Computed values

| crystal | space group | theory | remark | net spin moment [μB/atom] |
|---|---|---|---|---|
| BiLiSr | P6$_{3}$/mmc, no. 194 | GGA-PBE | - | 0.00 |
| NaMn2N2 | I4/mmm | r²SCAN | - | 0.00 |
| InRu$_{2}$Ta | Fm$\bar{3}$m, no. 225 | r²SCAN | - | 0.00 |
| F$_{6}$HgPb | I4$_{1}$22, no. 98 | GGA-PBEsol | - | 0.00 |
| Ni$_{4}$P | Cmcm, no. 63 | GGA-PBE | - | 0.00 |
| F$_{2}$NaTl | C2/c, no. 15 | r2SCAN+rVV10 | - | 0.00 |
| CdHgO$_{2}$ | Cm, no. 8 | r²SCAN | - | 0.00 |
| AgCl$_{6}$Fe | R3, no. 146 | r2SCAN+U+rVV10 | - | 0.00 |
| FeLiNi$_{2}$O$_{4}$ | Pmm2, no. 25 | r2SCAN+U | - | 0.00 |
| LuNiO$_{6}$Sr$_{3}$ | R$\bar{3}$c, no. 167 | r²SCAN | the magnetic order is undecided | 0.09 |
| CuGe$_{2}$LaMn | I$\bar{4}$m2, no. 119 | GGA-PBE | - | 0.71 |
| Au$_{3}$Cl$_{6}$Lu | R$\bar{3}$, no. 148 | r²SCAN | - | 0.00 |
| Fe4O5Cl2 | Immm | r2SCAN+U+rVV10 | - | 0.00 |
| LiFeAs (lithium iron arsenide) | P$\bar{6}$2m, no. 189 | GGA-PBE | - | 0.00 |
| BeN$_{2}$U | Cmcm, no. 63 | r²SCAN | - | 0.00 |
| CCl$_{2}$La$_{2}$ | R$\bar{3}$m, no. 166 | r2SCAN+D4 | - | 0.00 |
| LaAl3C3 | P63/mmc | r2SCAN+D3 | - | 0.00 |
| Cs$_{4}$Pb$_{4}$Sn$_{5}$ | I4mm, no. 107 | GGA-PBE | - | 0.00 |
| GdSiI | P-3m1 | r2SCAN+rVV10 | - | 0.00 |
| Na2MnRuO4 | P2/m | HSE | - | 0.00 |
| NiO$_{5}$PRh | C2/c, no. 15 | r2SCAN+U | - | 0.00 |
| F$_{7}$TlY$_{2}$ | P2$_{1}$/m, no. 11 | GGA-PBE | - | 0.00 |
| As$_{2}$K$_{3}$Mn$_{2}$Sb$_{2}$ | P4mm, no. 99 | GGA-PBE | - | 0.00 |
| HfRu2Si2 | I4/mmm | r²SCAN | - | 0.00 |